First-principles data

gaseous Sn(NEtMe)4, name: tetrakis(ethylmethylamido)tin by ωB97X-D3(BJ) -> shortest Sn-N distance (center to ligand) 2.006 Å, longest Sn-N distance (center to ligand) 2.028 Å, smallest N-Sn-N angle 105 degrees, largest N-Sn-N angle 112 degrees
gaseous Sn(NCO)4⁻, doublet, anion of: tetrakis(isocyanato)tin by ωB97X-D3(BJ) -> shortest Sn-N distance (center to ligand) 2.050 Å, longest Sn-N distance (center to ligand) 2.173 Å, smallest N-Sn-N angle 93 degrees, largest N-Sn-N angle 169 degrees
gaseous Sn(triaz)2, triaz: 1,3-diisopropyltriazenido by PBE0-D3(BJ) -> shortest Sn-N distance (centre to ligand) 2.200 Å, longest Sn-N distance (centre to ligand) 2.390 Å, intrinsic atomic orbital charge on the central Sn 0.58 e, Bader charge on the central Sn 1.23 e